Calculations on the Cl interstitial in cubic Sc2O3 (Ia-3) with DD-RSH-CAM yield a d_min(Cl–O), q = +3 of 1.54 Å, a d_min(Cl–O), q = +1 of 1.63 Å, a d_min(Cl–O), q = 0 of 2.29 Å and a d_min(Cl–Sc), q = -1 of 2.38 Å.
Calculations on the gas-phase reaction MoCl5 + cyclo[NHSiH2NHSiH2] → Mo(NHSiH2NHSiH2Cl)Cl4 (second reactant: a molecular model of a silazane ring of two Si; surface modeled: silicon nitride) with ωB97M-V//ωB97X-D3(BJ) yield a κ_Eck at 100 °C for the highest-lying TS of 1, a κ_Eck at 200 °C for the highest-lying TS of 1, a κ_Eck at 300 °C for the highest-lying TS of 1 and a κ_Eck at 400 °C for the highest-lying TS of 1.
Calculations on a freestanding (100)-oriented HfO2 thin film 6 cation layers thick, cut from the ferroelectric orthorhombic Pca2_1 phase (c as polar axis, peroxo groups on both surfaces from 2 additional O per 25 Å² on each) with one-shot HSE06 on r²SCAN+rVV10 orbitals and geometries (remark: not checked against measurements) yield a surface energy σ (mean of both faces, relative to the crystal and free O2 at 0 K) of 2.24 J/m2, a total energy referenced to the bulk monoclinic (P21/c) crystal and isolated O2 molecules at T = 0 K of 660.3 meV per cation, a parent-crystal ΔE vs. bulk monoclinic (P21/c) of 71.9 meV per cation, an oxygen adsorption energy E_ads per adatom in the peroxo configuration, with respect to the clean film and O2 (exothermic if negative) of 0.558 eV and an ionisation potential shift relative to the clean slab (measured from the bulk valence band maximum, averaged over the two faces) of 1.09 eV.
With harmonic transition-state theory on r²SCAN+rVV10//rev-vdW-DF2, we obtain for splitting of chemisorbed CH3CH(CH3)CH3 into adsorbed CH3C(CH3)CH3 and a hydrogen adatom on Si-terminated WSi2(112) with the tetragonal structure (remark: the same calculation in rev-vdW-DF2 missed its lab check on barriers) a log10(k_f/s⁻¹) at 200 °C of -0.7, a log10(k_f/s⁻¹) at 300 °C of 1.5, a log10(k_f/s⁻¹) at 400 °C of 3.1, a log₁₀(k_−1/s⁻¹), reverse step, per site with θ = 1 for each reacting adsorbate, T = 300 °C of -6.8 and a log10 of the fraction of gas-phase collisions with the surface that lead to reaction at 300 °C of -10.5.
With ωB97X-D3(BJ), we obtain for gaseous ZrH3(SH)⁺ (doublet, rearranged, cation of: trihydrido(sulfanyl)zirconium) a shortest Zr–H distance of 1.798 Å and a d(Zr–S) of 2.336 Å.
With DFT-r2SCAN, we obtain for an O atom (bonded to 1 Ga and 2 Zn at 1.86 to 1.96 Å) in amorphous InGaZnO4 of low density (4.75 g/cm³) (defect-free, quenched sample 2) (remark: such values missed their lab check; a learned potential made the glass) a nuclear quadrupole coupling constant C_Q of ¹⁷O of 4.50 MHz and a quadrupole asymmetry parameter η of 0.42.
Calculations on a C atom (in C2H6N; bonded to 3 H and N; one of 2 alike) of the adsorbed product of the step Ta(NMe2)5 → Ta(NMe2)4* + NMe2* on clean Mo(110) surface (θ = 0.89 nm⁻²) with RPBE ΔSCF on r²SCAN+rVV10 geometries (remark: its lab check passed, but had no case like this; the product may have lower forms) yield a C 1s core-level binding energy relative to E_F (calibrated against one experimental peak) of 285.58 eV.
With DFT-r2SCAN, we obtain for an O atom (bonded to 4 In; 3.07 Å from the defect) at an O vacancy holding two H (charge 0; as two H on metals; the missing O was bonded to 4 In; nearest metals In at 2.1 Å, In at 2.2 Å, In at 2.7 Å, In at 3.0 Å and In at 3.5 Å) in amorphous In-Zn-O with In:Zn = 2:1 (remark: such values missed their lab check; a learned potential made the glass; the structure isn't a minimum in HSE06) a nuclear quadrupole coupling constant C_Q of ¹⁷O of -2.31 MHz and a quadrupole asymmetry parameter η of 0.72.
Calculations on Zr(NEtMe)4 adsorbed on bare Si(100), with buckled dimers (p(2×2)) (coverage 0.42 × 10¹⁴ cm⁻², molecular state) with rev-vdW-DF2//r²SCAN+rVV10 (remark: the same calculation in r2SCAN+rVV10 missed its lab check; partly dissociated, with a bond stretched by over 18%) yield an adsorbate binding energy E_b (more negative = stronger binding) of -3.85 eV.
Calculations on the C interstitial in wurtzite AlN (net charge 0, S = 1 spin state, roughly Cs-symmetric) with DFT-HSE06 (remark: such values missed their lab check; the ground state is unsure; not corrected for spin contamination; values under 150 MHz may be the supercell's) yield an electron spin dipole-dipole part of the fine-structure parameter D of 12023 MHz and an unsigned ZFS E value (electron spin dipolar term only) of 67 MHz.
With scalar-relativistic r²SCAN, we obtain for an isolated neutral Se–Pt atom pair (screened-to-unscreened ratio of the internuclear potential, for the lowest state found) (remark: not checked against measurements; lacks spin-orbit coupling, which matters here) a Coulomb screening function at an internuclear distance of 1.1 Å of 0.00374, a Coulomb screening function at an internuclear distance of 1.2 Å of 0.00249, a Coulomb screening function at an internuclear distance of 1.3 Å of 0.00162, a Coulomb screening function at an internuclear distance of 1.4 Å of 0.00102, a Coulomb screening function at an internuclear distance of 1.5 Å of 0.000591 and a Coulomb screening function at an internuclear distance of 1.6 Å of 0.000294.
With RPBE//rev-vdW-DF2, we obtain for cyclopentadiene on the Ir(111) surface (remark: the same calculation in rev-vdW-DF2 missed its lab check on binding energies) an adsorption Gibbs free energy ΔG_ads(T, p) at T = 200 °C and p = 10 Pa, harmonic approximation of 0.44 eV, an adsorption Gibbs free energy ΔG_ads(T, p) at T = 300 °C and p = 10 Pa, harmonic approximation of 0.74 eV and an adsorption Gibbs free energy ΔG_ads(T, p) at T = 400 °C and p = 10 Pa, harmonic approximation of 1.03 eV.
Calculations on the reaction Ti(CH3)(NH)Cl3* → Ti(CH3)Cl3* + NH* on N/Ti-terminated TiN(100) with RPBE//rev-vdW-DF2 (remark: this method puts whole depositions too far uphill) yield a ΔE_r (each adsorbed species calculated separately) of 0.51 eV.
With rev-vdW-DF2, we obtain for N_Si in NiSi(111) (Ni/Si-terminated, site depth 2.5 Å) (axis convention b < a < c) (remark: metastable, as the impurity lies lower away from the site) a h_N above the clean-surface top atomic plane of -2.44 Å, a N off-centering distance of 0.78 Å, a distance between N and the closest Si atom of 1.90 Å, a distance between N and the closest Ni atom of 1.94 Å, a N Bader charge of -1.53 e and a max. host atom displacement of 0.60 Å.
Calculations on polar orthorhombic ZrO2 (space group Pca2₁) ((101) film, +3% biaxial strain, single domain, axis 1 = long axis, axis 3 ∥ P (fluorite reference)) with DFT-r2SCAN (remark: not checked against measurements; functionals disagree widely) yield a d33,eff of a clamped film along the film normal of -1.74 pm/V.
With LAK on r²SCAN geometries, we obtain for a Ga atom (with a share of the trapped electrons; neighbours O at 1.85, 1.90, 2.04 and 2.31 Å; nearest metal Ga at 2.46 Å; 1.59 Å from the defect) at an O vacancy (charge 0; the missing O was bonded to 3 Ga; nearest metals Ga at 1.5 Å, Ga at 1.6 Å, Ga at 2.2 Å, Ga at 3.5 Å and Ga at 3.9 Å) in amorphous In-Ga oxide (In:Ga = 1:5) (remark: such values missed their lab check; a learned potential made the glass) a gallium-71 quadrupolar coupling C_Q of -26.2 MHz and a quadrupole asymmetry parameter η of 0.86.